Calculated properties

* Sr2Pt4AlGe3 [P-4m2]: r2SCAN unscreened plasma energy of free electrons 4.43 eV, least unscreened plasma energy over polarisations 2.58 eV, lowest plasmon 14.32 eV, plasmonic quality −ε1/ε2 at 633 nm 0.68, sunlight absorbed by an opaque piece 36 %, daylight through a 10 nm film 38 %
* Ca3Sn [P63/m]: r2SCAN unscreened plasma energy of free electrons 2.20 eV, least unscreened plasma energy over polarisations 2.10 eV, lowest plasmon 10.93 eV, sunlight absorbed by an opaque piece 52 %, daylight through a 10 nm film 21 %, width of hyperbolic range 0.00 eV
* orthorhombic SrCaCuGe2Si [No. 69]: r2SCAN unscreened plasma energy of free electrons 2.06 eV, least unscreened plasma energy over polarisations 1.48 eV, lowest plasmon 13.50 eV, sunlight absorbed by an opaque piece 58 %, daylight through a 10 nm film 23 %, width of hyperbolic range 0.00 eV
* orthorhombic V3Co5 [No. 65]: r2SCAN unscreened plasma energy of free electrons 2.68 eV, least unscreened plasma energy over polarisations 2.49 eV, lowest plasmon 16.22 eV, sunlight absorbed by an opaque piece 39 %, daylight through a 10 nm film 11 %, width of hyperbolic range 0.00 eV
* hexagonal SrLa2In6 [No. 191]: r2SCAN unscreened plasma energy of free electrons 4.00 eV, least unscreened plasma energy over polarisations 3.66 eV, lowest plasmon 11.90 eV, plasmonic quality −ε1/ε2 at 633 nm 0.32, sunlight absorbed by an opaque piece 41 %, daylight through a 10 nm film 28 %
* monoclinic TiTaTe4 [No. 12]: r2SCAN+rVV10 unscreened plasma energy of free electrons 3.49 eV, least unscreened plasma energy over polarisations 1.46 eV, lowest plasmon 18.00 eV, sunlight absorbed by an opaque piece 56 %, daylight through a 10 nm film 52 %, width of hyperbolic range 0.00 eV
* tetragonal HfTi5Fe4 [No. 123]: r2SCAN unscreened plasma energy of free electrons 3.12 eV, least unscreened plasma energy over polarisations 2.05 eV, lowest plasmon 10.03 eV, sunlight absorbed by an opaque piece 43 %, daylight through a 10 nm film 14 %, width of hyperbolic range 0.00 eV
* rhombohedral AgSnTe2 [No. 166]: r2SCAN+rVV10 unscreened plasma energy of free electrons 4.74 eV, least unscreened plasma energy over polarisations 4.55 eV, lowest plasmon 6.41 eV, sunlight absorbed by an opaque piece 48 %, daylight through a 10 nm film 34 %, width of hyperbolic range 0.00 eV
* Sc2MgZrC [P4/mmm]: r2SCAN unscreened plasma energy of free electrons 2.14 eV, least unscreened plasma energy over polarisations 2.05 eV, lowest plasmon 8.05 eV, sunlight absorbed by an opaque piece 52 %, daylight through a 10 nm film 25 %, width of hyperbolic range 0.00 eV
* rhombohedral Sc2NiRh3 [No. 166]: r2SCAN unscreened plasma energy of free electrons 3.62 eV, lowest plasmon 9.77 eV, plasmonic quality −ε1/ε2 at 633 nm 0.28, sunlight absorbed by an opaque piece 33 %, daylight through a 10 nm film 15 %, width of hyperbolic range 0.00 eV
* Sc3ZrCo2 [Pmc21]: r2SCAN unscreened plasma energy of free electrons 2.28 eV, least unscreened plasma energy over polarisations 1.81 eV, lowest plasmon 13.81 eV, sunlight absorbed by an opaque piece 44 %, daylight through a 10 nm film 22 %, width of hyperbolic range 0.00 eV
* tetragonal Fe2Rh5Cu [No. 139]: r2SCAN unscreened plasma energy of free electrons 5.45 eV, least unscreened plasma energy over polarisations 5.10 eV, lowest plasmon 22.66 eV, plasmonic quality −ε1/ε2 at 633 nm 0.46, sunlight absorbed by an opaque piece 27 %, daylight through a 10 nm film 12 %
* hexagonal MnCoAs [No. 189]: r2SCAN unscreened plasma energy of free electrons 3.41 eV, least unscreened plasma energy over polarisations 2.90 eV, lowest plasmon 20.67 eV, sunlight absorbed by an opaque piece 46 %, daylight through a 10 nm film 23 %, width of hyperbolic range 0.00 eV
* cubic SrAu4Sn12 [No. 204]: r2SCAN unscreened plasma energy of free electrons 3.07 eV, lowest plasmon 12.58 eV, plasmonic quality −ε1/ε2 at 633 nm 0.35, sunlight absorbed by an opaque piece 33 %, daylight through a 10 nm film 15 %, mean interband ε2 from 800 to 2500 nm 54
* orthorhombic MnS2 [No. 58]: r2SCAN unscreened plasma energy of free electrons 3.05 eV, least unscreened plasma energy over polarisations 2.44 eV, lowest plasmon 21.71 eV, sunlight absorbed by an opaque piece 51 %, daylight through a 10 nm film 28 %, width of hyperbolic range 0.00 eV
* tetragonal Y5CuAl4 [No. 123]: r2SCAN unscreened plasma energy of free electrons 3.00 eV, least unscreened plasma energy over polarisations 2.28 eV, lowest plasmon 13.33 eV, sunlight absorbed by an opaque piece 43 %, daylight through a 10 nm film 19 %, width of hyperbolic range 0.00 eV